Computed values

* polar orthorhombic (Pca21) HfO2 with Lu on 6.25% of the cation sites and compensating vacancies on 1.56% of the O sites, (111) film at -2% biaxial strain, one quasi-random Hf30Lu2O63 cell, uniform polarization reversal with oxygen crossing the cation planes, through Pbcm: r2SCAN+rVV10 (remark: not checked against measurements) ferroelectric switching barrier 150.9 meV per formula unit, energy of the switched state relative to the initial state, with the dopant sites unchanged 8.3 meV per formula unit, P$_{s}$ = ΔP/2 along the c axis 66.4 μC cm⁻², spontaneous polarization along the film normal 39.5 μC cm⁻²
* Pca2₁ ZrO$_{2}$:C (1.56% anion-site substitution, 1.56% of O sites vacant for charge compensation), homogeneous switching via polar/spacer layer exchange, stress-free Zr$_{32}$CO$_{62}$ cell: GGA-PBEsol (remark: not checked against measurements) ferroelectric switching barrier 30.1 meV per formula unit, energy of the switched state relative to the initial state, with the dopant sites unchanged 14.8 meV per formula unit, P$_{s}$ = ΔP/2 along the c axis 48.7 μC cm⁻²
* polar orthorhombic (Pca21) HfO2 with uncompensated vacancies on 1.56% of the O sites, (001) film at 0% biaxial strain, Hf32O63 cell, lowest unconstrained path found for polarization reversal in 32 formula units: r2SCAN+rVV10 (remark: not checked against measurements; a path that begins at a vacancy wasn't tried) ferroelectric switching barrier 37.9 meV per formula unit
* polar orthorhombic (Pca21) HfO2 with La on 6.25% of the cation sites and compensating vacancies on 1.56% of the O sites, (111) film at +1% biaxial strain, one quasi-random Hf30La2O63 cell, uniform polarization reversal with oxygen crossing the cation planes, through Pbcm: GGA-PBEsol (remark: not checked against measurements) ferroelectric switching barrier 156.3 meV per formula unit, energy of the switched state relative to the initial state, with the dopant sites unchanged 2.3 meV per formula unit, P$_{s}$ = ΔP/2 along the c axis 67.9 μC cm⁻²
* wurtzite-structure GaN containing 25 at.% strontium and 25 at.% zirconium relative to total cations, 0 GPa, one Ga$_{24}$Sr$_{12}$Zr$_{12}$N$_{48}$ quasirandom supercell, lowest of the unconstrained ferroelectric switching paths found, 48 formula units: HSE06 on r2SCAN+rVV10 geometries (remark: not checked against measurements) ferroelectric switching barrier 19.9 meV per formula unit
* polar orthorhombic (Pca21) ZrO$_{2}$ with Er on 6.25% of the cation sites and compensating vacancies on 1.56% of the O sites, (001)-oriented film at +2% epitaxial strain, biaxial, one Zr$_{30}$Er$_{2}$O$_{63}$ special quasirandom structure, uniform switching through the t-phase: r2SCAN+rVV10 (remark: not checked against measurements; the tetragonal structure is no minimum here, so the path may pass by others) ferroelectric switching barrier 32.7 meV per formula unit, energy of the switched state relative to the initial state, with the dopant sites unchanged 11.0 meV per formula unit, P$_{s}$ = ΔP/2 along the c axis 41.3 μC cm⁻²
* polar orthorhombic (Pca21) Hf$_{0.5}$Zr$_{0.5}$O$_{2}$ with Ba on 3.12% of the cation sites and compensating vacancies on 1.56% of the O sites, (001) thin film, in-plane biaxial strain -3%, one Zr$_{16}$Hf$_{15}$BaO$_{63}$ quasirandom supercell, homogeneous ferroelectric switching along the polar/spacer layer-exchange path: GGA-PBEsol (remark: not checked against measurements) ferroelectric switching barrier 77.4 meV per formula unit, energy of the switched state relative to the initial state, with the dopant sites unchanged 39.4 meV per formula unit, P$_{s}$ = ΔP/2 along the c axis 58.7 μC cm⁻²
* polar orthorhombic (Pca21) HfO$_{2}$ with Gd on 6.25% of the cation sites and compensating vacancies on 1.56% of the O sites, (111) thin film, in-plane biaxial strain +1%, one Hf$_{30}$Gd$_{2}$O$_{63}$ quasirandom supercell, homogeneous ferroelectric switching along the polar/spacer layer-exchange path: r2SCAN+rVV10 (remark: not checked against measurements; another path to the same state is lower) ferroelectric switching barrier 85.5 meV per formula unit
* polar orthorhombic (Pca21) HfO$_{2}$ with Al on 12.5% of the cation sites and compensating vacancies on 3.12% of the O sites, (111) thin film, in-plane biaxial strain 0%, one Hf$_{28}$Al$_{4}$O$_{62}$ quasirandom supercell, homogeneous ferroelectric switching along the polar/spacer layer-exchange path: HSE06 on r2SCAN+rVV10 geometries (remark: not checked against measurements; a more distorted form of the stress-free polar phase is lower; may be too low, as this method's own top may lie elsewhere; another path to the same state is lower) ferroelectric switching barrier 10.6 meV per formula unit
* HfO$_{2}$ (polar orthorhombic, No. 29) doped with Mg and Nb on 6.25% and 12.5% of the cation sites respectively, fully relaxed, one Hf$_{26}$Nb$_{4}$Mg$_{2}$O$_{64}$ SQS, uniform switching through the tetragonal P4_2/nmc structure: HSE06 on r2SCAN+rVV10 geometries (remark: not checked against measurements; the tetragonal structure is distorted) ferroelectric switching barrier 53.0 meV per formula unit
* polar orthorhombic (Pca21) ZrO2 with N on 3.12% of the anion sites and compensating vacancies on 1.56% of the O sites, (111) film at +2% biaxial strain, Zr32O61N2 cell, uniform polarization reversal with oxygen crossing the cation planes, through Pbcm: r2SCAN+rVV10 (remark: not checked against measurements) ferroelectric switching barrier 159.7 meV per formula unit, energy of the switched state relative to the initial state, with the dopant sites unchanged 17.4 meV per formula unit, P$_{s}$ = ΔP/2 along the c axis 70.1 μC cm⁻², spontaneous polarization along the film normal 39.8 μC cm⁻²
* polar orthorhombic (Pca21) Hf$_{0.75}$Zr$_{0.25}$O$_{2}$ with Sr on 6.25% of the cation sites and compensating vacancies on 3.12% of the O sites, stress-free cell, one SQS of composition Hf$_{23}$Zr$_{7}$Sr$_{2}$O$_{62}$, uniform +P to -P reversal, polar ↔ spacer layers: DFT-LDA (remark: not checked against measurements) ferroelectric switching barrier 64.5 meV per formula unit, energy of the switched state relative to the initial state, with the dopant sites unchanged 59.0 meV per formula unit, P$_{s}$ = ΔP/2 along the c axis 48.8 μC cm⁻²